{"compound": "Ti4AuInC2", "space_group": "P-6m2", "system": "(11-20) surface, 4.6 Å film", "method": "DFT (r2SCAN)", "E_vac − EF [eV]": 3.75}
{"compound": "TiMoC (titanium molybdenum carbide)", "space_group": "R3m", "system": "(11-20) facet, 4.5 Å film", "method": "HISS", "remark": "doubtful: it includes the strain energy of another functional's geometry", "surface energy [J/m²]": 3.38}
{"compound": "WSTe", "space_group": "P-6m2", "system": "neutral H interstitial, 24-atom cell", "method": "rVV10", "remark": "doubtful: the moment doesn't fit the electron count, so bands are partly filled on this k-mesh", "total magnetic moment per cell [Bohr magnetons]": 0.506, "maximum spin magnetic moment on a single atom [Bohr magnetons]": 0.084}
{"compound": "Hf3S4Se2", "space_group": "P31m", "system": "free-standing 2D crystal, 3 layers", "method": "rVV10", "energy of cleavage [J/m²]": 0.39}
{"compound": "intermetallic Ta5NbCd4", "space_group": "Cmmm", "method": "PET-MAD-S 1.6 (machine-learned potential)", "polycrystalline shear wave velocity [km s⁻¹]": 2.047, "Debye temperature ΘD from the average sound velocity [K]": 255.1}
{"compound": "intermetallic MnPt7", "space_group": "I4/mmm", "system": "neutral Mn vacancy defect, 32-atom cell", "method": "PBEsol+DMFT", "maximum dynamically screened moment of a d shell in the paramagnetic state [Bohr magnetons]": 4.154, "highest instantaneous on-site magnetic moment of the d electrons [Bohr magnetons]": 4.230}
{"compound": "NiMn2Te4 (nickel manganese telluride)", "space_group": "I4_1/amd", "system": "Fe substituting for Ni, 1 in 4", "method": "DFT-PBEsol", "remark": "doubtful", "a-axis lattice constant [angstrom]": 7.631, "c-axis length [angstrom]": 10.78, "average distance from the impurity site to the 4 nearest atoms [angstrom]": 2.430, "per-atom volume change ΔV/V0 [%]": 1.586}
{"compound": "CsUCuS3", "space_group": "Cmcm", "system": "N substituting for S (6-fold site), 1 in 18", "method": "DFT-PBEsol", "remark": "doubtful", "substitutional energy [eV]": 0.80}
{"compound": "B2 RuSi", "system": "Li substituting for Si, 1 in 16", "method": "DFT (r2SCAN)", "a-axis lattice constant [angstrom]": 2.907, "average distance from the impurity site to the 8 nearest atoms [angstrom]": 2.578, "per-atom volume change ΔV/V0 [%]": -0.667}
{"compound": "intermetallic Ta3Nb5", "space_group": "Im-3m", "method": "DFT (r2SCAN)", "B0 [GPa]": 186}
{"compound": "In2Ga2Se3Te", "space_group": "Pm", "system": "sheet, 2 layers", "method": "vdW-DF2", "energy of cleavage [J/m²]": 0.22}
{"compound": "intermetallic Pd2Au8Ag", "space_group": "C2/m", "system": "(110) facet, 7.8 Å film", "method": "rev-vdW-DF2", "E_vac − EF [eV]": 5.31}